Computed values

- ZnTe (zinc telluride) (#216), pressure: 0.5 GPa: PBEsol hole conductivity effective mass (directional harmonic mean) 0.185 mₑ, Voigt–Reuss–Hill shear modulus 24.39 GPa, Young's modulus (Voigt–Reuss–Hill average) 63.45 GPa, C11 74.02 GPa, C12 42.63 GPa [lab value: ZnTe (B3, F-43m) at ambient pressure: C11 71.1 GPa (single crystal, 295 K); ZnTe (F-43m) at ambient pressure: hole mass 0.6 m_e (300 K), shear modulus 23.5 GPa; ZnTe (cubic, F-43m) at ambient pressure: C12 40.9 GPa; ZnTe (zincblende, F-43m) at ambient pressure: Young's modulus 64 GPa (isotropic polycrystal average)]
- potassium sodium rhodium fluoride K2NaRhF6 (#225): r2SCAN (remark: doubtful) hole conductivity effective mass (directional harmonic mean) 6.203 mₑ